First-principles data

Rb + Sn system (two neutral atoms in free space), lowest-lying state found, measured from the free-atom dissociation limit; scalar-relativistic PBE0 (remark: not checked against measurements); interaction potential at an internuclear distance of 0.3 Å: 10904.8 eV; interaction potential at an internuclear distance of 0.35 Å: 7457.5 eV; interaction potential at an internuclear distance of 0.4 Å: 5218.9 eV; interaction potential at an internuclear distance of 0.45 Å: 3686.9 eV; interaction potential at an internuclear distance of 0.5 Å: 2691.5 eV; interaction potential at an internuclear distance of 0.6 Å: 1548.7 eV
Si(001) surface with a 2×1 surface unit cell and Cl termination, reaction H2(g) + Cl* → H* + HCl(g) (exchange with a surface group; the two bonds swap partners) at a surface Si atom, periodic surface cell, 2.36 nm²; r2SCAN+rVV10; d_H-Si (new bond, final state): 1.49 Å
low-density a-InGaZnO4 model with ρ = 5.53 g·cm⁻³, O atom (bonded to 2 In and 2 Zn; to 2 In and 1 Zn without the defect; 3.33 Å from the defect) at an O vacancy (charge +2; the missing O was bonded to 2 In and 1 Ga; nearest metals In at 2.1 Å, In at 2.5 Å, Ga at 2.6 Å, Ga at 3.2 Å and Zn at 3.6 Å); DFT-r2SCAN (remark: not checked against measurements; a learned potential made the glass; includes a lasting rearrangement of the glass; without the cell's charged background, about 0.2 eV higher per unit of positive charge; with the core hole its sign may differ); O 1s binding energy shift in the initial-state approximation, relative to the O mean in the pristine film: 0.04 eV; initial-state chemical shift of the O 1s XPS binding energy from the same atom's defect-free value: 0.61 eV
amorphous SiO2 surface bearing 4.1 OH groups per nm², reaction O-H* + O-SiMe2(NMe2)* → (O)2SiMe2* + HNMe2 (later ligand exchange; following O-H* + SiMe2(NMe2)2 → O-SiMe2(NMe2)* + HNMe2; the grafted Si is bonded to one O of the surface), periodic surface cell, 1.45 nm²; HSE06-D3(BJ)//r2SCAN+rVV10 (remark: not checked against measurements; one patch of a glass that a learned potential made); reaction energy to the separated products: 0.27 eV; reaction energy to the adsorbed products, before desorption: -0.09 eV; energy required to desorb the gaseous product: 0.36 eV